First-principles data

CaAl2HfO6 (Pmn21); DFT-r2SCAN; average volume per atom 9.8 Å3/atom
Na3Si2NH4F20 (P1); DFT-r2SCAN; average volume per atom 12.1 Å3/atom
Sr2LaGaS5 (Pnma); DFT-r2SCAN; average volume per atom 24.6 Å3/atom
TaSbAs (C2/m); DFT-r2SCAN; average volume per atom 20.3 Å3/atom
MnMoO6 (Pc); DFT-r2SCAN; average volume per atom 11.8 Å3/atom
LaCu3Sb2 (P2_1/m); r2SCAN+rVV10; average volume per atom 20.3 Å3/atom
SbSiSe4 (P-1); r2SCAN+rVV10; average volume per atom 29.1 Å3/atom
BeSnBi2 (P-3m1); r2SCAN+rVV10; average volume per atom 29.0 Å3/atom
Ni3GaAs3 (P3m1); r2SCAN+rVV10; average volume per atom 15.6 Å3/atom
LaAuS (Cmce); r2SCAN+rVV10; average volume per atom 23.1 Å3/atom
Cu4(SO4)Se (P2_1/m); r2SCAN+rVV10; average volume per atom 13.0 Å3/atom
CuWO3(NO3) (P-62m); r2SCAN+rVV10; average volume per atom 12.4 Å3/atom